1. Mo4BeB3 (space group Pmm2, #25): r2SCAN plasma energy 5.57 eV, √⟨v_F²⟩ 5.65 ×10⁵ m/s, interconnect figure of merit ρλ 9.74 ×10⁻¹⁶ Ω m², lowest Drude plasma frequency 4.92 eV, largest principal plasma frequency 6.25 eV, ρλ product along the best axis 7.49 ×10⁻¹⁶ Ω m²
2. HfTa2Nb (space group Immm, #71): r2SCAN plasma energy 6.11 eV, √⟨v_F²⟩ 4.37 ×10⁵ m/s, interconnect figure of merit ρλ 6.20 ×10⁻¹⁶ Ω m², lowest Drude plasma frequency 5.50 eV, largest principal plasma frequency 7.06 eV, ρλ product along the best axis 4.46 ×10⁻¹⁶ Ω m²
3. Y2PdIn8 (space group P4/mmm, #123): r2SCAN plasma energy 4.93 eV, √⟨v_F²⟩ 7.73 ×10⁵ m/s, interconnect figure of merit ρλ 16.6 ×10⁻¹⁶ Ω m², lowest Drude plasma frequency 3.65 eV, largest principal plasma frequency 5.45 eV, ρλ product along the best axis 13.8 ×10⁻¹⁶ Ω m²
4. TaNbMo2B4 (space group Amm2): r2SCAN plasma energy 5.86 eV, √⟨v_F²⟩ 6.06 ×10⁵ m/s, interconnect figure of merit ρλ 9.51 ×10⁻¹⁶ Ω m², lowest Drude plasma frequency 5.18 eV, largest principal plasma frequency 6.21 eV, ρλ product along the best axis 8.26 ×10⁻¹⁶ Ω m²
5. LaY3 (space group P63/mmc, #194): r2SCAN plasma energy 2.44 eV, √⟨v_F²⟩ 3.01 ×10⁵ m/s, interconnect figure of merit ρλ 27.3 ×10⁻¹⁶ Ω m², lowest Drude plasma frequency 2.13 eV, largest principal plasma frequency 2.95 eV, ρλ product along the best axis 20.0 ×10⁻¹⁶ Ω m²
6. Y3MgAu2 (space group P4/mmm, #123): r2SCAN plasma energy 4.13 eV, √⟨v_F²⟩ 4.83 ×10⁵ m/s, interconnect figure of merit ρλ 14.5 ×10⁻¹⁶ Ω m², lowest Drude plasma frequency 3.94 eV, largest principal plasma frequency 4.23 eV, ρλ product along the best axis 14.4 ×10⁻¹⁶ Ω m²
7. Sc6NiIn2 (space group P-62m): r2SCAN plasma energy 2.96 eV, √⟨v_F²⟩ 3.25 ×10⁵ m/s, interconnect figure of merit ρλ 21.3 ×10⁻¹⁶ Ω m², lowest Drude plasma frequency 1.53 eV, largest principal plasma frequency 4.64 eV, ρλ product along the best axis 9.40 ×10⁻¹⁶ Ω m²
8. YPd6In5 (space group Cmmm, #65): r2SCAN plasma energy 5.07 eV, √⟨v_F²⟩ 7.43 ×10⁵ m/s, interconnect figure of merit ρλ 14.7 ×10⁻¹⁶ Ω m², lowest Drude plasma frequency 4.45 eV, largest principal plasma frequency 5.89 eV, ρλ product along the best axis 11.6 ×10⁻¹⁶ Ω m²